Computed values

Formula	System	Functional	Remark	Result
polar Pca2₁ phase of HfO2 with 6.25 cat.% Er and compensating vacancies on 1.56% of O sites	(001)-oriented film, ε = -2% (biaxial), one Hf30Er2O63 special quasirandom structure, monodomain, x1 along the long cell axis, x3 along P referenced to fluorite	DFT (PBEsol)	not checked against measurements	elastic constant C11 433 GPa; elastic constant C22 390 GPa; elastic constant C33 411 GPa; elastic constant C23 147 GPa; elastic constant C13 143 GPa; elastic constant C12 195 GPa
amorphous In-Zn oxide (In:Zn = 1:2)	Zn atom (bonded to 4 O; 3.24 Å from the defect) at interstitial H (charge -1; as H on metal; nearest metals In at 1.9 Å, In at 1.9 Å, In at 3.1 Å, Zn at 3.1 Å and Zn at 3.2 Å)	r2SCAN meta-GGA	not checked against measurements; a learned potential made the glass; usually not the lowest form at this charge; without the cell's charged background, about 0.2 eV higher per unit of positive charge; with the core hole its sign may differ	initial-state Zn 1s binding-energy shift (relative to its element's mean in the defect-free film) 0.02 eV; initial-state Zn 1s binding-energy shift (relative to the same atom without the defect) -0.11 eV